DFT results

At the DFT (PBEsol) level, monoclinic SiSe$_2$ [C2] (+2% equibiaxial strain in (001), other strain components zero) shows a calculated band gap E$_g$ of 1.28 eV. When unstrained SiSe2 (phase not stated) is measured, the band gap is 2.4 eV. According to rev-vdW-DF2, orthorhombic MnHfO$_2$Br$_2$ [Pmm2] ([010] axis strained uniaxially by +2.4%) has a lattice parameter along the a axis of 3.555 Å, a unit-cell edge length b of 4.061 Å, a lattice parameter c of 8.515 Å, a calculated density of 5.745 g/cm^3, a nearest-neighbor distance averaged over all atoms of 2.269 Å and a min. Mn–1NN distance of 2.201 Å.